Computed values

Compound; Case; Functional; Remark; Lower bound on the uptake rate on W(110) relative to that on Si₃N₄ at 150 °C, as log10; Lower bound on the uptake rate on W(110) relative to that on Si₃N₄ at 250 °C, as log10; Lower bound on the uptake rate on W(110) relative to that on Si₃N₄ at 350 °C, as log10; Upper limit of log10(R_W(110)/R_Si₃N₄) for uptake at 150 °C; Upper limit of log10(R_W(110)/R_Si₃N₄) for uptake at 250 °C; Upper limit of log10(R_W(110)/R_Si₃N₄) for uptake at 350 °C
bare W(110) surface versus an amorphous Si₃N₄ surface with 4.3 NH₂ per nm² and 4.3 NH per nm²; "initial uptake of bis(cyclopentadienyl)dimethylhafnium after the inhibitor aniline (100 Pa; a layer with a one-molecule gap in each cell wherever it stays), at 10 Pa precursor"; transition-state theory on optB88-vdW//r²SCAN+rVV10 (no better than guessing on published processes); "r2SCAN+rVV10 missed its lab check on sticking probabilities; first steps on ideal surfaces, not a film's selectivity; one patch of a glass that a learned potential made; the limits are for a further step that takes 1 s or no time; the slab has a lower form; this approach missed its lab check on selectivity; uptake on W(110) is rough"; -3.3; -5.3; -6.6; 7.0; 6.9; 6.4